First-principles data

Q: What does r2SCAN on PBEsol geometries give for randomly placed interstitial B atoms in Al (No. 225) (defect-to-lattice-site ratio 2.9:100)?
A: The rough proportion of the projected density of states (PDOS) at the Fermi energy due to aluminum is 95 % and the rough proportion of the projected density of states (PDOS) at the Fermi energy due to boron is 5 %.

Task: estimate the RPBE//r2SCAN+rVV10 result for the reaction SiH3CH3(g) → SiH2CH3* + H* (dissociative adsorption; SiH2CH3 goes to the Si rest atom and H to the Si adatom) at an adatom and the nearest rest atom (bare Si and bare Si) on adatom-reconstructed clean Si(111)-2×2 (1.54 nm² simulation cell) (remark: r2SCAN+rVV10 missed its lab check on barriers).
Answer: activation barrier relative to the adsorbed state 0.77 eV, apparent activation energy (TS relative to the separated reactants) 0.90 eV, Ea,rev 2.18 eV and energetic span of the reaction path (largest rise from any state to a later one) 0.90 eV

Q: What does r2SCAN+rVV10 give for the reaction Hf* + 4 F* + 3 HNMe2(g) → Hf vacancy + HfF(NMe2)3(g) + 3 HF(g) at a top Hf atom (originally bonded to 5 F and 1 O) on amorphous HfO2 with 6.7 F per nm² (1.19 nm² cell) (remark: this method missed its lab check on which materials etch; one patch of a glass that a learned potential made; the surface is metastable, as it has a lower form)?
A: The overall reaction energy, normalised to the number of atoms removed is 7.76 eV.

Q: What does harmonic transition-state theory on RPBE//rev-vdW-DF2 give for CCHCCHO* → CCHCCO* + H* on Ru(10-15)?
A: The log10 k_fwd (s⁻¹) at 200 °C is 1.4, the log10 k_fwd (s⁻¹) at 300 °C is 3.4, the log10 k_fwd (s⁻¹) at 400 °C is 4.8 and the log10 of the reverse rate constant in s⁻¹ at 300 °C, per site at unit coverages is 2.8.

Task: estimate the r2SCAN+rVV10 result for F adsorbed on clean InP(110), coverage 16.3 nm⁻² (in-plane supercell area: 1.47 nm2) (remark: a rebuilt layer, which a real surface needn't reach; from a provisional projection).
Answer: pre-modification mean ICOHP of the back bonds to P that survive, at surface In that becomes bonded to 2 added F -4.58 eV and final-state average ICOHP of the unbroken back bonds to P of surface In atoms having 2 added F neighbors -4.39 eV

Q: What does r2SCAN+rVV10 give for hexafluoroacetylacetone (enol) adsorbed on amorphous Si3N4 with 4.3 NH2 and 4.3 NH per nm² (coverage 0.86 per nm², intact) (remark: one small patch, and a learned potential made the glass; the surface is metastable, as it has a lower form; at best metastable, as a reacted form is lower in r2SCAN+rVV10)?
A: The shortest non-bonded adsorbate F to surface H distance is 2.27 angstrom and the largest C-F bond length change, adsorbed minus free molecule is 0.014 angstrom.

Task: estimate the rev-vdW-DF2 result for the dissociation of adsorbed CH3Br into adsorbed CH3 and Br on the Al/Sc-terminated Al3Sc(111) surface (remark: this method missed its lab check).
Answer: reaction barrier measured from the adsorbed reactant 0.44 eV and saddle-point energy with respect to the gaseous reactant -0.22 eV

Q: What does r2SCAN-D4//ωB97X-D3(BJ) give for the gas-phase ion-pair formation e⁻ + BCl3(PMe3) → BCl3⁻ + PMe3⁺ + e⁻ (remark: not checked against measurements)?
A: The thermodynamic threshold energy at 0 K is 8.16 eV.